According to RPBE, Pt_{Rh} in tetragonal Al4CuRh [I422] (1/4 substitution) has a DOS near EF (about ±0.4 eV) of 0.410 states/eV per atom.
According to rev-vdW-DF2, a neutral Ge vacancy (next to 2 Ge and 2 Sn) in SnGe3 [P-4m2] (32-atom cell) has a DOS near EF (about ±0.4 eV) of 0.253 states/eV per atom.
According to DFT-PBEsol, monoclinic Mo3WSe2Te6 [Pm] has a DOS near EF (about ±0.4 eV) of 0.346 states/eV per atom.
At the DFT (LDA) level, Bi_{Si} (next to 5 Co, 2 Ru and 6 Si) in rhombohedral Co3RuSi4 [R3] (25% Bi-doped) shows a DOS near EF (about ±0.4 eV) of 0.568 states/eV per atom, a total magnetization of the cell of 0.000 μ_B and a highest spin magnetic moment among all atomic sites of 0.000 μ_B.
At the DFT (LDA) level, In_{Pd} in rhombohedral NiPd [R-3m] (12.5% In-doped) shows a DOS near EF (about ±0.4 eV) of 1.406 states/eV per atom, a spin polarization P close to the Fermi level of -50.80 % and a highest spin magnetic moment among all atomic sites of 0.649 μ_B.
At the DFT-r2SCAN level, WGeSi [P4/nmm] shows a DOS near EF (about ±0.4 eV) of 0.157 states/eV per atom.
At the DFT-PBEsol level, Cl substituting for O (6-fold site) in Sr2HfRuO6 [I4/m] (16.7% Cl) (remark: doubtful: the average over energy may be far from the value at the Fermi level itself, and can even change the other way) shows a DOS near EF (about ±0.4 eV) of 0.294 states/eV per atom and a spin polarization P close to the Fermi level of -43.08 %.
According to DFT-r2SCAN, CaLa3Sn2 [P-3m1] has a DOS near EF (about ±0.4 eV) of 0.987 states/eV per atom.